First-principles data

Q: What does DFT (PBEsol) give for FeLa2LiO6 in R-3, no. 148 (remark: not the ground state)?
A: The net magnetic moment μ is 0.30 Bohr magnetons per atom.

Q: What does r²SCAN+D3(BJ) give for phenanthrene (C14H10) (3 GPa)?
A: The computed direct band gap is 2.712 eV.

Q: What does DFT (PBEsol) give for HfTiPt9In in I4/mmm?
A: The computed band gap is 0.00 eV.

Task: estimate the SCAN+rVV10 result for Cs2AgBiCl6 double perovskite in Fm-3m (-1.5% biaxial strain in the (001) plane).
Answer: directionally averaged hole effective mass (harmonic mean) 0.418 m0

Q: What does HSE06 hybrid DFT give for Ag2Cs4PAs in Amm2, no. 38 (under biaxial strain of +1.6% in the (100) plane)?
A: The computed band gap is 1.67 eV.

Task: estimate the PET-OMAD-S (machine-learned potential) result for RhRbS2 in R3m, no. 160 (keeping the CsRhS2 lattice).
Answer: arithmetic mean of the Voigt and Reuss shear moduli 28.50 GPa, polycrystalline Young's modulus (Hill) 72.57 GPa, c11 112.9 GPa, c12 40.33 GPa, c13 25.71 GPa and c33 80.75 GPa

Task: estimate the DFT-LDA result for TiZrS4 in P2/m, no. 10.
Answer: volume per atom 19.1 Å3/atom

Task: estimate the BEEF-vdW result for Fe4WV in F-43m, no. 216 (remark: doubtful).
Answer: net magnetic moment μ 0.81 Bohr magnetons per atom

Task: estimate the v2-sregTM result for Sn2NiPd in P4mm, no. 99.
Answer: computed band gap 0.00 eV

Q: What does r²SCAN+D3(BJ) give for C10H12As2O4 in P-1, no. 2?
A: The volume per atom is 10.7 Å3/atom.

Task: estimate the BEEF-vdW result for Ga2PdCo2IrMn2 in P-4m2, no. 115 (remark: doubtful: it includes the strain energy of another functional's geometry).
Answer: E_form -0.31 eV per atom

Task: estimate the SCAN result for Al4ZrHf in F-43m, no. 216.
Answer: volume per atom 17.2 Å3/atom